{"compound": "Pd2Se3S", "space_group": "P21", "method": "rev-vdW-DF2", "remark": "doubtful", "density of states within about 0.4 eV of the Fermi level [states/eV per atom]": 0.221}
{"compound": "orthorhombic HfNb3O8", "space_group": "Immm", "method": "DFT-LDA", "density of states within about 0.4 eV of the Fermi level [states/eV per atom]": 0.549}
{"compound": "Rh2Ni3Al10", "space_group": "P4/mmm", "system": "+3% biaxial strain in the (001) plane", "method": "GGA-PBE", "density of states within about 0.4 eV of the Fermi level [states/eV per atom]": 0.419, "energy relative to the unstrained cell [meV/atom]": 18.44, "mean in-plane stress, positive in tension [GPa]": 6.013}
{"compound": "NbZrC2", "space_group": "P3m1", "method": "GGA-PBEsol", "density of states within about 0.4 eV of the Fermi level [states/eV per atom]": 0.313}